Computed values

Crystal  System  Theory  Remark  Segregation energy from the film's middle (negative if favorable) [eV per Ge]
freestanding ZrO2 membrane with (-111) faces and 6 cation layers, derived from the monoclinic P21/c polymorph  with 2 H2O taken up on each face, doped with 1 Ge for Zr per 44 Å² cell, dopants in the outermost cation layer  PBEsol on r²SCAN+rVV10 geometries  the same calculation in r2SCAN+rVV10 missed its lab check  -0.550
isolated slab of 6 cation layers cleaved from bulk rutile TiO2 (P42/mnm) along the (110) plane  2x1 cell, bare film, Ge-doped at 1 Ti sites, cell area 38 Å², dopants at the surface cation sites  r²SCAN+rVV10  this method missed its lab check  -0.062